Calculated properties

rev-vdW-DF2//r²SCAN+rVV10 gives the removal of one surface atom as GeCl(g) on Ge(110):H (one H per top Ge atom) after 6.6 nm⁻² of the H is displaced by Cl (in-plane supercell area: 1.36 nm2) (remark: not checked against measurements; an upper bound) a removal energy (at the easiest site found, with any ligands taken from the surface) of 3.31 eV.